DFT results

| compound | space group | theory | remark | ΔE_f [eV per atom] |
|---|---|---|---|---|
| TaNbC2 | P-6 | SOGGA | - | -0.10 |
| hexagonal Sc3AlO | P63/mmc | LDA | - | -1.63 |
| CuAsO4 | I-4 | PBEsol | doubtful: two programs disagree under PBEsol | -0.82 |
| CoCuAl4 | R-3m | revTPSS | - | -0.17 |
| orthorhombic Hf2ZrMoN4 | Pmmm | HSE06 | - | -1.38 |
| orthorhombic Sc2SSe2 | Immm | r2SCAN | - | -2.02 |
| Ta5Ru | Cmmm | SG4 | - | -0.17 |
| LaCuSb | P-6m2 | PBEsol | - | -0.79 |
| orthorhombic SrCuZn2In | Imm2 | LDA | doubtful: it includes the strain energy of another functional's geometry | -0.20 |
| monoclinic Ca3Cd2Sb4 | C2/m | r2SCAN | - | -0.80 |
| tetragonal BaGe3Si | I4mm | MS0 | - | -0.14 |
| YNiP2 | I-4m2 | PBEsol | - | -1.14 |